DFT results

Task: estimate the r2SCAN meta-GGA result for the B(Si)–Y(Hf) complex in tetragonal hafnium silicate in I4_1/amd, #141 (in the q = 0 charge state) (remark: such values missed their lab check).
Answer: initial-state O 1s binding-energy shift from the perfect crystal (mean over 2 atoms 3.0 Å from the defect's centre) -0.46 eV, initial-state O 1s binding-energy shift from the perfect crystal (one atom 3.9 Å from the defect's centre) -0.37 eV, initial-state O 1s binding-energy shift from the perfect crystal (one atom 4.1 Å from the defect's centre) -0.33 eV, initial-state Si 2p binding-energy shift from the perfect crystal (one atom 4.3 Å from the defect's centre) -0.08 eV and initial-state O 1s binding-energy shift from the perfect crystal (one atom 4.7 Å from the defect's centre) 0.36 eV

Task: estimate the r2SCAN meta-GGA result for the N(O)–Li(i) complex in baddeleyite-type hafnium oxide (O site (4 × Hf, 2.14–2.25 Å), q = 0) (remark: such values missed their lab check).
Answer: initial-state O 1s binding-energy shift from the perfect crystal (one atom 3.5 Å from the defect's centre, the lower in value of 2 sorts there) -0.09 eV, initial-state O 1s binding-energy shift from the perfect crystal (one atom 3.5 Å from the defect's centre, the higher in value of 2 sorts there) 0.00 eV and initial-state O 1s binding-energy shift from the perfect crystal (mean over 2 atoms 5.3 Å from the defect's centre) 0.16 eV